Calculated properties

Crystal  Space group  Method  Result
Pd2AgBi  P4/mmm  r²SCAN  plasma energy 4.90 eV; vF,rms 7.16 ×10⁵ m/s; product of electrical resistivity ρ and carrier mean free path λ 15.2 ×10⁻¹⁶ Ω m²; minimum plasma energy ħω_p 4.77 eV; maximum plasma frequency 5.14 eV; ρ0λ along the best axis 13.0 ×10⁻¹⁶ Ω m²
Ba4ZnBi4  P42/nmc  r2SCAN+rVV10  plasma energy 2.11 eV; vF,rms 3.05 ×10⁵ m/s; product of electrical resistivity ρ and carrier mean free path λ 35.7 ×10⁻¹⁶ Ω m²; minimum plasma energy ħω_p 2.08 eV; maximum plasma frequency 2.17 eV; ρ0λ along the best axis 34.0 ×10⁻¹⁶ Ω m²
CaLa3Ru  Pm-3m  r²SCAN  plasma energy 2.88 eV; vF,rms 3.82 ×10⁵ m/s; product of electrical resistivity ρ and carrier mean free path λ 24.5 ×10⁻¹⁶ Ω m²
nickel rhodium boride NiRh2B  Pnma, #62  r²SCAN  plasma energy 3.42 eV; vF,rms 2.89 ×10⁵ m/s; product of electrical resistivity ρ and carrier mean free path λ 15.1 ×10⁻¹⁶ Ω m²; minimum plasma energy ħω_p 3.36 eV; maximum plasma frequency 3.52 eV; ρ0λ along the best axis 12.8 ×10⁻¹⁶ Ω m²